Calculated properties

non-crystalline InGaZnO4, Zn atom (bonded to 5 O; 3.58 Å from the defect) at interstitial H (charge +1; as a hydroxyl; nearest metals Zn at 2.5 Å, In at 2.6 Å, Ga at 3.0 Å, In at 3.0 Å and In at 3.2 Å); HSE06 on r²SCAN geometries (remark: such values missed their lab check; a learned potential made the glass; includes a lasting rearrangement of the glass); ⁶⁷Zn NMR quadrupolar coupling parameter C_Q 22.3 MHz